Calculated properties

According to DFT (PBEsol), Hf5BN4 (I4/m) has a bulk modulus B of 259 GPa.
According to HSE06 hybrid DFT, BiGaTe (Pnma, orthorhombic) has a hole Fermi surface complexity factor (HSE06) of 3.6, a hole mass mh along the lowest-mass direction with the HSE06 hybrid functional of 0.12 m_e, a largest eigenvalue of the HSE06 hole effective mass tensor of 0.96 m_e, a minimum vertical separation between the two highest valence bands near the VBM (HSE06) of 0.09 eV, an assured hole Fermi surface complexity factor (HSE06) of 3.6 and an assured HSE06 hole DOS effective mass of 0.65 m_e.
According to RPBE, the (010) surface of La2Ir3Ge5 (Ibam) has a RPBE molecular adsorption energy of H2O of -0.54 eV.
At the r2SCAN meta-GGA level, Co5Ni4 (I4/mmm, tetragonal) shows a V/N of 11 Å³/atom.